Simulation summary

At the r2SCAN meta-GGA level, NaLaNb2O7 in I-4m2 shows an electron effective mass m* of 0.57 m0.
At the r2SCAN meta-GGA level, SmCd2 in P6/mmm shows an elastic tensor component C11 of 128 GPa, an elastic tensor component C12 of 39.1 GPa, an elastic tensor component C13 of 38.9 GPa, an elastic tensor component C33 of 59.4 GPa and an elastic tensor component C44 of 25.4 GPa.
According to r2SCAN meta-GGA, La₂Pt₃ in No. 43 has an absorptive part of the interband relative permittivity at 0.5 eV of 81, an absorptive part of the interband relative permittivity at 0.75 eV of 50, an absorptive part of the interband relative permittivity at 1 eV of 37, an absorptive part of the interband relative permittivity at 1.25 eV of 33, an absorptive part of the interband relative permittivity at 1.5 eV of 24 and an absorptive part of the interband relative permittivity at 2 eV of 19.
At the r2SCAN meta-GGA level, LaTaIr in No. 129 shows a Ta–Ir nearest-neighbor distance of 2.59 angstrom and a La–Ir nearest-neighbor distance of 3.07 angstrom.
At the r2SCAN meta-GGA level, SrLaAuIn in No. 216 shows an average volume of strontium atoms by Bader partitioning of 19.7 Å³, an average volume of lanthanum atoms by Bader partitioning of 25.7 Å³, an average volume of gold atoms by Bader partitioning of 36.0 Å³ and an average volume of indium atoms by Bader partitioning of 37.0 Å³.
According to r2SCAN+rVV10, TbAl3Cl12 in P3112 has an Al–Cl nearest-neighbor distance of 2.09 angstrom and a Tb–Cl nearest-neighbor distance of 2.74 angstrom.
According to r2SCAN meta-GGA, BaRuIrGe₂ in No. 119 has an elastic tensor component C11 of 183 GPa, an elastic tensor component C12 of 67.5 GPa, an elastic tensor component C13 of 44.7 GPa, an elastic tensor component C33 of 73.7 GPa, an elastic tensor component C44 of 55.4 GPa and an elastic tensor component C66 of 78.8 GPa.
At the r2SCAN meta-GGA level, MnPd₇Sb₂Te₂ in No. 139 shows a ΔEf of -0.37 eV per atom.
According to r2SCAN meta-GGA, ZrTi₄Co in No. 12 has a plasma frequency ωp of 2.14 eV, a root-mean-square Fermi velocity of 1.89 ×10⁵ m/s, a ρλ of 23.1 ×10⁻¹⁶ Ω m², a plasma frequency along the direction where it is lowest of 1.49 eV, a max. plasma freq. of 2.59 eV and an electrical resistivity times electron mean free path (ρ·λ) for transport along the best axis of 16.0 ×10⁻¹⁶ Ω m².
At the r2SCAN shifted to the HSE06 gap level, LiRhGeO₄ in No. 74 shows a n∞ of 2.07, an ion-clamped dielectric constant of 4.28, a refractive index n (λ = 589 nm) of 2.12, a long-wavelength Δn of 0.113, a Δn(589 nm) of 0.134 and a νd of 28.
At the r2SCAN meta-GGA level, V₃Mo₃Al₂ in No. 155 shows an absorptive part of the interband relative permittivity at 0.5 eV of 94, an absorptive part of the interband relative permittivity at 0.75 eV of 66, an absorptive part of the interband relative permittivity at 1 eV of 54, an absorptive part of the interband relative permittivity at 1.25 eV of 42, an absorptive part of the interband relative permittivity at 1.5 eV of 36 and an absorptive part of the interband relative permittivity at 2 eV of 31.
At the r2SCAN+rVV10 level, AuBr₂Cl in No. 14 shows an average volume of gold atoms by Bader partitioning of 20.3 Å³, an average volume of bromine atoms by Bader partitioning of 33.1 Å³ and an average volume of chlorine atoms by Bader partitioning of 30.0 Å³.
According to r2SCAN meta-GGA, Nd₂Mn₃Cu₉As₇ in No. 174 has an absorptance averaged over the solar spectrum in the opaque limit of 49 %, a luminous transmittance T_lum for a 10 nm thin film of 20 %, a hyperbolic bandwidth of 0.00 eV and an absorptive part ε2 of the interband dielectric function averaged from 800 to 2500 nm of 18.
At the r2SCAN+rVV10 level, CsKEu₂Sb₂ in No. 99 shows a magnetization of 0.63 T.
At the r2SCAN+SOC level, ZnAl₂GeN₄ in No. 121 shows a VB spin splitting of 0.00 meV and a CB spin splitting of 0.00 meV.
According to r2SCAN meta-GGA, Na₃Mn₂CrS₆ in No. 12 has a spacing between the uppermost valence band and the next one of like spin of 0.14 eV.
According to r2SCAN+U, NiCrAsO₆ in No. 102 has a ΔEf of -1.47 eV per atom.
At the r2SCAN+U level, Fe5P6TeO24 in P1 shows a magnetization of 0.10 T.
According to r2SCAN+rVV10, Na₃Sr₂EuBiSb₂ in No. 38 has an electron effective mass m* of 0.23 m0.
According to r2SCAN meta-GGA, Zr₂TiNi₃PdAs₄ in No. 6 has a plasma frequency ωp of 1.13 eV, a root-mean-square Fermi velocity of 2.32 ×10⁵ m/s, a ρλ of 94.2 ×10⁻¹⁶ Ω m², a plasma frequency along the direction where it is lowest of 0.95 eV, a max. plasma freq. of 1.24 eV and an electrical resistivity times electron mean free path (ρ·λ) for transport along the best axis of 81.7 ×10⁻¹⁶ Ω m².
At the r2SCAN+rVV10 level, C24H30Dy2O18P6 in P-1 shows a modulus of rigidity of 9.2 GPa, an E of 23.7 GPa, a Poisson ratio of 0.29, a ρ of 2.28 g cm⁻³, a hydrostatic bulk modulus of 17.5 GPa and a universal anisotropy index A^U of 2.5.
At the r2SCAN meta-GGA level, BaPdSi in P21/c shows a plasma frequency ωp of 2.19 eV, a root-mean-square Fermi velocity of 3.53 ×10⁵ m/s, a ρλ of 38.9 ×10⁻¹⁶ Ω m², a plasma frequency along the direction where it is lowest of 1.67 eV, a max. plasma freq. of 2.60 eV and an electrical resistivity times electron mean free path (ρ·λ) for transport along the best axis of 30.1 ×10⁻¹⁶ Ω m².
According to r2SCAN meta-GGA, Hf₂MnSi₂ in No. 12 has an elastic tensor component C44 of 122 GPa, an elastic tensor component C55 of 99.2 GPa, an elastic tensor component C66 of 120 GPa, an elastic tensor component C15 of -2.6 GPa, an elastic tensor component C25 of 0.3 GPa and an elastic tensor component C35 of 4.3 GPa.
According to r2SCAN meta-GGA, Sc₇Cu₂Te₂ in No. 44 has a K0 of 74 GPa.